Simulation summary

m-phase HfO2 (P21/c) containing barium at 6.25% and molybdenum at 6.25% of all cations, σ = 0, single SQS configuration, Hf28Ba2Mo2O64
functional: r2SCAN+rVV10
remark: not checked against measurements
ΔE vs. Pca2_1: -17.2 meV per formula unit

tetragonal (P42/nmc) phase of HfO2 doped with Na on 6.25% of cation sites, with 4.69% of the O sites vacant for charge compensation, σ = 0, single SQS configuration, Hf30Na2O61
functional: HSE06 on r2SCAN+rVV10 geometries
remark: the same calculation in r2SCAN+rVV10 missed its lab check; the tetragonal cell is distorted, and is tetragonal only on average
ΔE vs. Pca2_1: -42.4 meV per formula unit

tetragonal (P42/nmc) phase of Hf0.5Zr0.5O2 with cation-site La on 3.12% of cation sites and anion-site F on 1.56% of anion sites, σ = 0, single SQS configuration, Zr16Hf15LaO63F
functional: PBEsol
remark: the same calculation in r2SCAN+rVV10 missed its lab check
ΔE vs. Pca2_1: 45.8 meV per formula unit

3.12 cat.% Mg-doped tetragonal HfO2 (P42/nmc) with 1.56% compensating plus 1.56% uncompensated vacancies on the O sites, σ = 0, single SQS configuration, Hf31MgO62
functional: r2SCAN+rVV10
remark: this method missed its lab check; the tetragonal cell is distorted, and is tetragonal only on average
ΔE vs. Pca2_1: 56.8 meV per formula unit

tetragonal (P42/nmc) HfO2 with Ba on 3.12% of the cation sites and Mo on 3.12% of the cation sites, stress-free, one quasi-random Hf30BaMoO64 cell
functional: r²SCAN
remark: the same calculation in r2SCAN+rVV10 missed its lab check
ΔE vs. Pca2_1: 35.8 meV per formula unit

tetragonal polymorph of ZrO2 (P42/nmc) with 3.12% of its cation sites taken by Si and 3.12% by Ce, σ = 0, single SQS configuration, Zr30SiCeO64
functional: HSE06 on r2SCAN+rVV10 geometries
remark: the same calculation in r2SCAN+rVV10 missed its lab check
ΔE vs. Pca2_1: -22.3 meV per formula unit

m-ZrO2 (P21/c) with 3.12% Se on the anion sublattice, Zr32O62Se2 periodic cell, no epitaxial constraint, relaxed lattice
functional: HSE06 on r2SCAN+rVV10 geometries
remark: not checked against measurements
ΔE vs. Pca2_1: -69.6 meV per formula unit

antipolar orthorhombic (Pbca) ZrO2 with V on 3.12% of the cation sites and N on 1.56% of the anion sites, stress-free, one quasi-random Zr31VO63N cell
functional: HSE06 on r2SCAN+rVV10 geometries
remark: not checked against measurements
ΔE vs. Pca2_1: 2.1 meV per formula unit